DFT results

Crystal	System	Functional	Remark	Result
RhCl(CO)₂* → Rh(CO)₂* + Cl* on Rh(211) precovered with 10.3 B/nm²	lateral cell area: 1.07 nm²	harmonic transition-state theory on RPBE//rev-vdW-DF2	it may split as it lands; may be too fast, as any rise to the separated fragments isn't counted	log10 of the forward rate constant in s⁻¹ (200 °C) 9.2; log10 of the forward rate constant in s⁻¹ (300 °C) 9.8; log10 of the forward rate constant in s⁻¹ (400 °C) 10.2
reaction Ru(C6H6)(tmm)* → Ru(tmm)* + C6H6* on Ru(0001) precovered with 7.5 NH per nm²	1.59 nm² cell, tmm: trimethylenemethane	harmonic transition-state theory on RPBE//rev-vdW-DF2	the layer has a lower arrangement that the search missed; the path may rise further; only an estimate, as no saddle converged; may be too fast, as any rise to the separated fragments isn't counted; the reactant is unbound in this method, so this means little	log10 of the forward rate constant in s⁻¹ (200 °C) 3.6; log10 of the forward rate constant in s⁻¹ (300 °C) 5.2; log10 of the forward rate constant in s⁻¹ (400 °C) 6.3
elementary step Ir(CH₂CHCH₂)₃* + O* ⟶ Ir(CH₂CHCH₂)₂(CH₂CHCH)* + OH* on O-precovered Ir(211) at 7.7 O per nm²	lateral cell area: 1.82 nm²	harmonic transition-state theory on rev-vdW-DF2	this method missed its lab check on clean surfaces' barriers; a lower path, on which other bonds change too, may exist; may be too fast, as any rise to the separated fragments isn't counted	log10 of the forward rate constant in s⁻¹ (200 °C, per site at unit coverages) 1.1; log10 of the forward rate constant in s⁻¹ (300 °C, per site at unit coverages) 2.8; log10 of the forward rate constant in s⁻¹ (400 °C, per site at unit coverages) 4.0